{"compound": "GeF2", "space_group": "P212121", "system": "holes", "method": "HSE06 + SOC", "thermoelectric power at 900 K and a carrier density of 1e+18 cm⁻³ [uV/K]": 736, "thermoelectric power at 900 K and a carrier density of 1e+19 cm⁻³ [uV/K]": 538, "thermoelectric power at 900 K and a carrier density of 1e+20 cm⁻³ [uV/K]": 342, "thermoelectric power at 900 K and a carrier density of 1e+21 cm⁻³ [uV/K]": 161}
{"compound": "CuFeAlO4", "space_group": "P4122", "method": "r²SCAN+U", "one-dimensional r.m.s. amplitude of vibration of copper atoms at 298 K [angstrom]": 0.101, "one-dimensional r.m.s. amplitude of vibration of iron atoms at 298 K [angstrom]": 0.069, "one-dimensional r.m.s. amplitude of vibration of aluminum atoms at 298 K [angstrom]": 0.064, "one-dimensional r.m.s. amplitude of vibration of oxygen atoms at 298 K [angstrom]": 0.069}
{"compound": "palladium(II) selenate", "space_group": "C2/c", "method": "r2SCAN meta-GGA", "wavenumber shift per unit pressure of the highest-lying mode [cm-1/GPa]": 2.8, "−∂ln ν/∂ln V for the topmost phonon mode": 0.05, "minimum Grüneisen coefficient of vibrational modes with wavenumbers of at least 50 cm-1": -1.3, "modulus of volume elasticity [GPa]": 14}
{"compound": "B2CTh", "space_group": "R-3m", "method": "r2SCAN meta-GGA", "volume per atom [Å³/atom]": 12.4}
{"compound": "AsLa2O2SbZn2", "space_group": "P4mm", "method": "r2SCAN meta-GGA", "vibrational free energy at 50 K [meV per atom]": 33, "vibrational free energy at 100 K [meV per atom]": 29, "vibrational free energy at 200 K [meV per atom]": 9, "vibrational free energy at 298 K [meV per atom]": -22, "vibrational free energy at 600 K [meV per atom]": -157, "vibrational free energy at 1000 K [meV per atom]": -396}
{"compound": "HgMgSSe", "space_group": "R3m", "method": "r2SCAN meta-GGA", "hole Fröhlich coupling constant": 1.4, "Frohlich parameter (electron)": 0.58}
{"compound": "AuLaS3Sr", "space_group": "Cmcm", "method": "r2SCAN meta-GGA", "remark": "has imaginary modes; without LO-TO splitting", "highest Γ-point phonon frequency [cm-1]": 283}
{"compound": "SrCaSb", "space_group": "I4/mmm", "method": "r²SCAN and r²SCAN+rVV10", "high-frequency dielectric constant ε∞": 11.9, "ionic dielectric constant": 7.32, "refraction index": 3.45, "optical birefringence": 0.152, "R (below Eg)": 0.303, "αel [Å³ per formula unit]": 19.1}
{"compound": "CrO6PtSb", "space_group": "P42nm", "system": "at 600 K", "method": "r²SCAN+U", "lattice thermal conductivity (κl) along [100] [W/m·K]": 13, "b-direction phonon thermal conductivity kph [W/m·K]": 13, "phonon thermal conductivity parallel to c [W/m·K]": 18}
{"compound": "Ag2HgS2SnTe2", "space_group": "C2", "system": "hole transport", "method": "r²SCAN + SOC", "remark": "The undoped crystal's own electrons and holes change the coefficient by 10 μV/K or more up to 10¹⁸ per cm³ at 300 K, up to 10¹⁹ at 600 K and up to 10²⁰ at 900 K, and the second set's often at heavier doping and lower temperature too. Those values, of which some even have their sign reversed, hang on the gap, and on giving electrons and holes the same relaxation time. r2SCAN usually makes a gap too narrow. HSE06 gives these bands a gap of 0.58 eV", "maximum power factor divided by relaxation time at 300 K [×10¹⁰ W/(m K² s)]": 14, "maximum power factor divided by relaxation time at 600 K [×10¹⁰ W/(m K² s)]": 36, "maximum power factor divided by relaxation time at 900 K [×10¹⁰ W/(m K² s)]": 53}
{"compound": "cinnabar-type mercury(II) telluride", "system": "CB electrons", "method": "r²SCAN + SOC", "remark": "The undoped crystal's own electrons and holes change the coefficient by 10 μV/K or more up to 10¹⁹ per cm³ at 900 K, and the second set's often at heavier doping and lower temperature too. Those values hang on the gap, and on giving electrons and holes the same relaxation time. r2SCAN usually makes a gap too narrow. HSE06 gives these bands a gap of 0.89 eV", "thermoelectric power at 300 K and a carrier density of 1e+18 cm⁻³ [uV/K]": -431, "thermoelectric power at 300 K and a carrier density of 1e+19 cm⁻³ [uV/K]": -254, "thermoelectric power at 300 K and a carrier density of 1e+20 cm⁻³ [uV/K]": -120, "thermoelectric power at 300 K and a carrier density of 1e+21 cm⁻³ [uV/K]": -37}
{"compound": "potassium chromite", "space_group": "R-3m", "method": "r²SCAN+U", "√⟨u_c²⟩ of K at 298 K [angstrom]": 0.087, "r.m.s. amplitude of thermal vibration of K transverse to the c-axis at T = 298 K [angstrom]": 0.087, "√⟨u_c²⟩ of Cr at 298 K [angstrom]": 0.060, "r.m.s. amplitude of thermal vibration of Cr transverse to the c-axis at T = 298 K [angstrom]": 0.055, "√⟨u_c²⟩ of O at 298 K [angstrom]": 0.069, "r.m.s. amplitude of thermal vibration of O transverse to the c-axis at T = 298 K [angstrom]": 0.067}
{"compound": "BiCuPtS3", "space_group": "P212121", "method": "r2SCAN meta-GGA", "elastic stiffness constant C44 [GPa]": 19.9, "elastic stiffness constant C55 [GPa]": 39.6, "elastic stiffness constant C66 [GPa]": 41.6}
{"compound": "Na2H2P2O6·6H2O", "space_group": "C2/c", "method": "r²SCAN+rVV10", "average self-force constant of Na [N/m]": 64, "average self-force constant of H [N/m]": 253, "average self-force constant of P [N/m]": 925, "average self-force constant of O [N/m]": 458}
{"compound": "BO2SeY", "space_group": "Cmc21", "method": "r2SCAN meta-GGA", "high-frequency dielectric constant ε∞": 3.93, "ionic dielectric constant": 5.43, "refraction index": 1.98, "optical birefringence": 0.375, "R (below Eg)": 0.109, "αel [Å³ per formula unit]": 11.5}
{"compound": "CdMg4Se5", "space_group": "P3m1", "system": "at 300 K", "method": "r²SCAN+rVV10", "single-grain lattice thermal conductivity κl (a axis, 100 nm grain) [W/m·K]": 6.4, "lattice thermal conductivity along the b axis within a single 100 nm grain [W/m·K]": 6.4, "phonon thermal conductivity in the c direction inside one 100 nm grain [W/m·K]": 1.5}
{"compound": "CaIn4Ni", "space_group": "Cmcm", "method": "r2SCAN meta-GGA", "ħω_max [meV]": 26}
{"compound": "O3SrV", "space_group": "P21/m", "system": "at 600 K", "method": "r²SCAN+U", "phonon frequency below which 50% of the heat is carried [cm-1]": 63, "phonon frequency below which 90% of the heat is carried [cm-1]": 428}
{"compound": "O12P4RbSm", "space_group": "C2/c", "system": "at 300 K", "method": "r2SCAN meta-GGA", "phonon thermal conductivity [W/m·K]": 1.4, "kL (no isotope scattering) [W/m·K]": 1.4, "lattice thermal conductivity of a polycrystal with 100 nm grains [W/m·K]": 1.2, "lattice contribution to the thermal diffusivity [mm²/s]": 0.70, "ρc_v [MJ/(m³ K)]": 1.95, "anharmonic phonon linewidth as a percentage of phonon frequency (weighted by heat capacity)": 2.8}
{"compound": "strontium vanadate fluoride", "space_group": "P63/m", "method": "r2SCAN meta-GGA", "frequency of the highest polar LO mode [cm-1]": 916}
{"compound": "Fe3(PO4)2(OH)2", "space_group": "P21/c", "method": "r²SCAN+U", "average self-force constant of Fe [N/m]": 229, "average self-force constant of H [N/m]": 258, "average self-force constant of P [N/m]": 984, "average self-force constant of O [N/m]": 352}
{"compound": "lutetium vanadate", "space_group": "Cmcm", "system": "hole transport", "method": "r²SCAN + SOC", "thermoelectric power at 300 K and a carrier density of 1e+18 cm⁻³ [uV/K]": 726, "thermoelectric power at 300 K and a carrier density of 1e+19 cm⁻³ [uV/K]": 528, "thermoelectric power at 300 K and a carrier density of 1e+20 cm⁻³ [uV/K]": 332, "thermoelectric power at 300 K and a carrier density of 1e+21 cm⁻³ [uV/K]": 152}
{"compound": "MnGeON", "space_group": "P4/nmm", "method": "r²SCAN+rVV10", "remark": "has imaginary modes", "most negative phonon frequency [cm-1]": -182}
{"compound": "thallium tetrathiophosphate", "space_group": "Pnma", "method": "r²SCAN+rVV10", "rms displacement of S along the a axis at 298 K [angstrom]": 0.146, "r.m.s. amplitude of vibration of sulfur parallel to the b axis at 298 K [angstrom]": 0.176, "√⟨u_c²⟩ of S at 298 K [angstrom]": 0.154}
{"compound": "LiRaS3Y", "space_group": "Cmcm", "system": "at 300 K", "method": "r2SCAN meta-GGA", "50% thermal conductivity accumulation frequency at 100 nm grain size [cm-1]": 77, "90% thermal conductivity accumulation frequency at 100 nm grain size [cm-1]": 192}
{"compound": "B3KO6Zn", "space_group": "P-1", "method": "r2SCAN meta-GGA", "rms displacement of B along the a axis at 298 K [angstrom]": 0.097, "r.m.s. amplitude of vibration of boron parallel to the b axis at 298 K [angstrom]": 0.089, "√⟨u_c²⟩ of B at 298 K [angstrom]": 0.088, "rms displacement of O along the a axis at 298 K [angstrom]": 0.119, "r.m.s. amplitude of vibration of oxygen parallel to the b axis at 298 K [angstrom]": 0.099, "√⟨u_c²⟩ of O at 298 K [angstrom]": 0.100}
{"compound": "MgPtO3", "space_group": "R3c", "method": "r²SCAN + SOC", "remark": "The undoped crystal's own electrons and holes change the coefficient by 10 μV/K or more up to 10¹⁸ per cm³ at 900 K, and the second set's often at heavier doping and lower temperature too. Those values hang on the gap, and on giving electrons and holes the same relaxation time. r2SCAN usually makes a gap too narrow. HSE06 gives these bands a gap of 2.71 eV", "undoped a-axis Seebeck coefficient at 900 K [uV/K]": -498, "intrinsic Seebeck coefficient along the c axis at 900 K [uV/K]": -252}
{"compound": "GeInTe3", "space_group": "R-3", "system": "at 600 K", "method": "r²SCAN+rVV10", "lattice thermal conductivity (κl) along [100] [W/m·K]": 1.1, "b-direction phonon thermal conductivity kph [W/m·K]": 1.1, "phonon thermal conductivity parallel to c [W/m·K]": 0.37}
{"compound": "β-thulium pyrosilicate", "system": "hole transport", "method": "HSE06 hybrid DFT", "maximum power factor divided by relaxation time at 300 K [×10¹⁰ W/(m K² s)]": 13, "maximum power factor divided by relaxation time at 600 K [×10¹⁰ W/(m K² s)]": 24, "maximum power factor divided by relaxation time at 900 K [×10¹⁰ W/(m K² s)]": 27}
{"compound": "Mn2Ga", "space_group": "I4/mmm", "method": "r2SCAN meta-GGA", "ΔHf [eV atom⁻¹]": -0.14}
{"compound": "AgScTe2", "space_group": "P-3m1", "method": "r²SCAN+rVV10", "average self-force constant of Ag [N/m]": 27, "average self-force constant of Sc [N/m]": 85, "average self-force constant of Te [N/m]": 90}
{"compound": "Sr6ScAl(BO3)6", "space_group": "R-3", "method": "r2SCAN meta-GGA", "frequency of the highest polar LO mode [cm-1]": 1359}